Task: estimate the EAM (force field) result for Mo₃Ag [Pm-3n].
Answer: shear modulus (Hill average) 113.5 GPa, Young's modulus (Hill average) 295.8 GPa, elastic constant C11 440.2 GPa, elastic constant C12 154.1 GPa, elastic constant C44 97.21 GPa and Poisson's ratio (Hill average) 0.302